First-principles data

| Crystal | System | Functional | Remark | d(O–Ir) [Å] | O–C(ads) bond length [Å] |
|---|---|---|---|---|---|
| O-covered Ir(111) (0.25 ML, fcc sites, 2×2) | surface O atom (bonded to Ir, and to C of the adsorbate; 0.8 Å above the adsorbate-free surface's top heavy atom) beside intact adsorbed benzene, surface concentration Γ = 0.98 nm⁻² | r2SCAN+rVV10 | a bond of the surface opens | 1.99 | 1.40 |